At the rVV10 level, AuAs (space group P4/nmm) (remark: doubtful) shows a near-Fermi-level density of states (DOS, window half-width ≈ 0.2 eV) of 0.290 states/eV per atom and a mean Fermi speed of 6.486 10⁵ m/s.
According to r2SCAN meta-GGA, Au10 Ta1 V1 (space group No. 44) (remark: not the ground state; doubtful) has a formation energy of -0.03 eV/atom.